DFT results

According to r²SCAN+rVV10 with HSE06 band edges, a Cl atom occupying an O lattice site in C10H6N2O4 (P-1, No. 2) (atomic position 2i: 0.29, 0.43, 0.92) has a ZPL energy for electron capture by the +1 charge state of 2.18 eV, a relaxation energy E_rel (electron capture, initial charge +1) of 0.19 eV, a ⟨ħω⟩ (e⁻ capture, initial q = +1) of 135 meV, a classical barrier for nonradiative electron capture in the +1 charge state of 5.15 eV, a free-to-bound emission peak (radiative electron capture, initial q = +1) of 1.99 eV and a FWHM at room temperature of the luminescence from electron capture by a centre of charge +1 of 0.38 eV.
According to HSE06, a pair made of a Fe atom occupying a Ga lattice site and the N vacancy in gallium nitride (GaN) has a (0/-1) CTL above the VBM of 2.63 eV and a (0/-1) CTL below the CBM of 0.57 eV.
At the r2SCAN level, C on As's site next to Si on Ga's site in zinc-blende GaAs (F-43m) shows a minimum energy found with respect to the nearest pair for charge 0 and defect–defect distance 4.7 Å of 0.17 eV.
According to r²SCAN with HSE06 band edges, O vacancy in Ba2BiO4 (P1) (site 1a at 0.66 0.68 0.86, in the growth that favours it most) (remark: further charges may be stable) has a formation energy in the 0 charge state with the Fermi level at the valence band maximum of 0.91 eV and a formation energy in the -2 charge state with the Fermi level at the valence band maximum of 2.12 eV.